Simulation summary

ThRu2SiP(001) surface (#123) / RPBE / adsorption energy of N by RPBE -0.88 eV
MoSe2 grown at 1100 °C (anion share 0.7) with Ti at a doping level of 10^15.8 cm⁻³ / VASP (PBEsol with hybrid band edges) (remark: in holes, at the solubility limit) / log10 of the doping limit per cm³ 17.52
Rh3P2(101) surface (#115) / r2SCAN / surface energy 1.67 J/m2
Ag3NbS4 (#215) / r2SCAN / density 4.08 g/cm³ / energy above competing phases -20 meV/atom / cohesive energy 3.92 eV/atom
K4InCl5 (#87), H_i center / r2SCAN+rVV10, against HSE06's band edges / defect's deepest level, from the nearer band edge 1.75 eV / defect's donor level, below the conduction-band bottom 2.24 eV / interstitial hydrogen's acceptor level above the valence-band top 1.75 eV
NaTa(BO3)2 (R-3) / r2SCAN, with faces that PET-OMat relaxed and DFT didn't / formation energy of a 5 nm particle, from slabs that a learned potential alone relaxed -2.679 eV per atom
AcIr(010) surface (#63) / r2SCAN+rVV10 / work function 2.49 eV
La2AuSi (#38) / r2SCAN / net magnetic moment 0.00 μB/atom